DFT results

With HSE, we obtain for a neutral aluminum-site vacancy in AlInYN3 (space group P21, monoclinic) (36-atom cell) an average displacement of first-nearest-neighbor atoms away from the defect site of 0.244 Å and a max. displacement of host atoms of 0.333 Å. With HISS, we obtain for the (100) surface of CsNaTe (space group P4/nmm) (7.9 Å film) a calculated Eg of 2.49 eV. With DFT-LDA, we obtain for a neutral oxygen-site vacancy in CuY3O (space group Cmcm, orthorhombic) (30-atom cell) an electronic density of states near the Fermi level (within about 0.4 eV) of 0.851 states/eV per atom. With MACE-MPA-0 (machine-learned potential), we obtain for Sb substituting for W in TiW2NbSe8 (space group P-6m2) (1 in 8) (remark: doubtful: it includes the strain energy of another functional's geometry) a ΔE_sub of 2.97 eV. Calculations on Zr2Sn2FeCo (space group P4212) with PET-OMat-S (machine-learned potential) yield an average volume per atom of 18.2 Å³/atom. Calculations on Sb5As3Se12 (space group Pm, monoclinic) with rev-vdW-DF2 yield a calculated Eg of 0.49 eV. With LAK, we obtain for KFr3Cl4 (space group Cmmm, orthorhombic) an electron band mass of 0.38 mₑ. With HSE06@PBE, we obtain for thallium arsenic selenide (space group R3m, rhombohedral) a calculated Eg of 1.19 eV. In the lab, Tl3AsSe3 (R3m) shows a band gap of 1.3 eV.